First-principles data

At the PET-OMAD-S (machine-learned potential) level, rutile tin dioxide (space group P42/mnm, tetragonal) (uniaxial [001] strain of +2.4%) shows a total energy per atom referenced to zero strain of 5.999 meV per atom and an applied uniaxial stress (σ > 0 for tension) of 6.563 GPa. According to GFN1-xTB (tight binding), Co3NiSi8 (space group Pm-3m, cubic) (biaxially strained by +1.5% in the (110) plane) has a total energy per atom referenced to zero strain of 3.299 meV per atom and a mean in-plane normal stress in the tension-positive convention of 2.297 GPa. At the r2SCAN+SOC level, A15 Nb3Ge (space group Pm-3n) (-1.5% uniaxial strain along [110]) (remark: doubtful) shows a total energy per atom referenced to zero strain of -0.322 meV per atom. At the r2SCAN+D3(BJ) level, sulfur dioxide (space group P212121, orthorhombic) ([001]–[010] shear strain: +1.5%) shows a total energy per atom referenced to zero strain of 0.109 meV per atom and a shear stress of 0.134 GPa. At the SevenNet-l3i5+D3(BJ) (machine-learned potential) level, Ga2SeS (space group R3m) (+1% uniaxial strain along [1-100]) shows a total energy per atom referenced to zero strain of 0.522 meV per atom and an applied uniaxial stress (σ > 0 for tension) of 0.732 GPa. At the CHGNet 0.3.0 (machine-learned potential) level, antifluorite distrontium silicide (biaxially strained by +0.8% in the (001) plane) shows a total energy per atom referenced to zero strain of 0.900 meV per atom and a mean in-plane normal stress in the tension-positive convention of 0.481 GPa. At the LDA level, HgK2Se4Si (space group I-42m, tetragonal) (ε = +2.4% along [001], all other strain components zero) shows a total energy per atom referenced to zero strain of 3.016 meV per atom and an applied uniaxial stress (σ > 0 for tension) of 1.867 GPa. According to BLYP, zinc-blende GaAs (space group F-43m) (+4.5% uniaxial strain along [001]) has a total energy per atom referenced to zero strain of 10.83 meV per atom and an applied uniaxial stress (σ > 0 for tension) of 3.150 GPa. According to PET-OMat-S (machine-learned potential), BaMg2O3 (space group Immm) (+0.8% biaxial strain in the (100) plane) has a total energy per atom referenced to zero strain of 0.890 meV per atom and a mean in-plane normal stress in the tension-positive convention of 1.288 GPa. At the r²SCAN level, half-Heusler LiZnAs (space group F-43m) (+2% uniaxial strain along [110]) shows a total energy per atom referenced to zero strain of 2.497 meV per atom and an applied uniaxial stress (σ > 0 for tension) of 2.329 GPa. According to r²SCAN, SSe2TeZn4 (space group Pmm2, orthorhombic) ([100]–[010] shear strain: +2.4%) has a total energy per atom referenced to zero strain of 0.799 meV per atom and a shear stress of 0.458 GPa. According to r2SCAN+D3(BJ), HfSnS4 (space group P3m1) (+3% uniaxial strain along [1-100]) has a total energy per atom referenced to zero strain of 8.222 meV per atom and an applied uniaxial stress (σ > 0 for tension) of 3.798 GPa.